DFT results

r²SCAN predicts that Pt incorporated on the C sublattice in Al1 C1 Ti2 [P6$_{3}$/mmc] has a local magnetic moment on Pt of 0 μB, a V$_{rel}$ of 12.1 Å³, a minimum Pt-C distance of 2.41 angstrom and a minimum Pt-Ti distance of 2.43 angstrom.